Calculated properties

* TiReSi (titanium rhenium silicide) (P-62m, no. 189): DFT (r2SCAN) net magnetic moment 0.00 μB/atom
* Zr<sub>2</sub>Ni<sub>3</sub>P<sub>4</sub> (zirconium nickel phosphide) (P-4m2, no. 115): DFT (r2SCAN) net magnetic moment 0.00 μB/atom
* Hg<sub>3</sub>Te<sub>2</sub>Br<sub>2</sub> (I2<sub>1</sub>3, no. 199): r2SCAN+rVV10 net magnetic moment 0.00 μB/atom
* ZnBe3Se4 (I-42m): DFT (r2SCAN) net magnetic moment 0.00 μB/atom
* HfFeAl intermetallic (Cmcm, no. 63): DFT (r2SCAN) net magnetic moment 0.48 μB/atom
* MgCr<sub>3</sub>VS<sub>8</sub> (magnesium chromium vanadium sulfide) (R3m, no. 160): DFT (r2SCAN) net magnetic moment 0.69 μB/atom
* NaNi3O5 (Pnma): DFT (r2SCAN) net magnetic moment 0.00 μB/atom
* Sc<sub>4</sub>SbS<sub>3</sub> (Cmmm, no. 65): DFT (r2SCAN) net magnetic moment 0.00 μB/atom
* TaGaAl<sub>2</sub> intermetallic (I4/mmm, no. 139): DFT (r2SCAN) net magnetic moment 0.00 μB/atom
* ilmenite-type MgSnO<sub>3</sub> (R-3, no. 148): hybrid DFT (HSE06) net magnetic moment 0.00 μB/atom
* HfCoSn intermetallic (P-62m, no. 189): DFT (r2SCAN) net magnetic moment 0.00 μB/atom
* Na<sub>4</sub>CrO<sub>5</sub> (sodium chromium oxide) (P1, no. 1): r2SCAN+U net magnetic moment 0.00 μB/atom
* CoH<sub>6</sub>C<sub>4</sub>O<sub>6</sub> (P2<sub>1</sub>/c, no. 14): r2SCAN+rVV10 net magnetic moment 0.00 μB/atom
* LiMgAl<sub>2</sub> intermetallic (Fm-3m, no. 225): DFT (r2SCAN) net magnetic moment 0.00 μB/atom
* Gd<sub>3</sub>BiO<sub>3</sub> (gadolinium bismuth oxide) (C2/m, no. 12): DFT (r2SCAN) net magnetic moment 0.00 μB/atom
* SrGe<sub>6</sub>N<sub>8</sub> (Imm2, no. 44): DFT (r2SCAN) net magnetic moment 0.00 μB/atom
* AgAsO<sub>3</sub> (R-3, no. 148): DFT (r2SCAN) net magnetic moment 0.00 μB/atom
* Co<sub>5</sub>Pt<sub>7</sub> intermetallic (Cm, no. 8): DFT (r2SCAN) net magnetic moment 1.05 μB/atom
* VNiRh2 (R-3m): DFT (r2SCAN) (remark: the magnetic order is undecided) net magnetic moment 0.12 μB/atom
* MgAl<sub>2</sub>S<sub>4</sub> (magnesium aluminum sulfide) (R-3m, no. 166): r2SCAN+rVV10 net magnetic moment 0.00 μB/atom
* NbVO<sub>4</sub> (niobium vanadium oxide) (Pbcn, no. 60): DFT (r2SCAN) (remark: the magnetic order is undecided) net magnetic moment 0.00 μB/atom
* ScVMo (Imma): DFT (r2SCAN) net magnetic moment 0.00 μB/atom
* MnP-type FeP: DFT (r2SCAN) net magnetic moment 0.00 μB/atom
* Al<sub>2</sub>CS (R-3m, no. 166): DFT (r2SCAN) net magnetic moment 0.00 μB/atom
* BiAlS<sub>2</sub> (bismuth aluminum sulfide) (P2/c, no. 13): DFT (r2SCAN) net magnetic moment 0.00 μB/atom
* Ba<sub>5</sub>Sb<sub>4</sub> (barium antimonide) (Cmce, no. 64): DFT (r2SCAN) net magnetic moment 0.00 μB/atom
* Ca5Ac2 (I4/mmm): DFT (r2SCAN) net magnetic moment 0.00 μB/atom
* KNi<sub>2</sub>S<sub>2</sub> (potassium nickel sulfide) (I4/mmm, no. 139): DFT (r2SCAN) (remark: the magnetic order is undecided) net magnetic moment 0.56 μB/atom
* CeOs<sub>2</sub>B<sub>2</sub> (cerium osmium boride) (Fddd, no. 70): DFT (r2SCAN) (remark: the magnetic order is undecided) net magnetic moment 0.09 μB/atom
* BeGeAs<sub>2</sub> (I-42d, no. 122): DFT (r2SCAN) net magnetic moment 0.00 μB/atom
* GdY<sub>3</sub>V<sub>4</sub>O<sub>16</sub> (gadolinium yttrium vanadium oxide) (C222, no. 21): r2SCAN+U (remark: the magnetic order is undecided) net magnetic moment 0.29 μB/atom
* V<sub>3</sub>C (vanadium carbide) (P6<sub>3</sub>22, no. 182): DFT (r2SCAN) net magnetic moment 0.00 μB/atom